Computed values

GeO<sub>4</sub>Sn (space group P2/c), (001)-plane biaxial strain: -2%
functional: rigid-ion Morse (force field)
total energy per atom referenced to zero strain: 12.25 meV/atom
mean in-plane normal stress in the tension-positive convention: -9.678 GPa

CGeSi<sub>4</sub> (space group P3m1), (0001)-plane biaxial strain: +2%
functional: GFN1-xTB (tight binding)
N(E) within ~0.2 eV of E<sub>F</sub>: 0.029 states/eV per atom
total energy per atom referenced to zero strain: 7.519 meV/atom
mean in-plane normal stress in the tension-positive convention: 3.455 GPa

HfTiSe4, sheet
functional: PET-OMat-S (machine-learned potential)
wavenumber of the lowest-lying optical phonon at the Brillouin zone centre (negative if imaginary): -88.58 1/cm

HfO<sub>6</sub>Sr<sub>2</sub>Ti (space group Amm2)
functional: revPBE
remark: doubtful
conduction-band effective mass: 2.80 m_0

Al<sub>2</sub>N<sub>3</sub>Y (space group P2<sub>1</sub>/m), same cell size and shape as YSc<sub>2</sub>N<sub>3</sub>
functional: DFT-r2SCAN
calculated smallest direct gap: 2.652 eV

NbO<sub>5</sub>Ta (space group C2/m), -2.4% strain applied along the [010] axis
functional: DFT-PBEsol
average volume per atom: 13.5 Å^3/atom

HfO<sub>6</sub>Pb<sub>2</sub>Ru (space group C2/m)
functional: vdW-DF2
net magnetic moment μ: 0.20 μB per atom

Ge<sub>2</sub>SiSn (space group P-4m2), (001)-plane biaxial strain: +1%
functional: DFT-PBE
average volume per atom: 26.0 Å^3/atom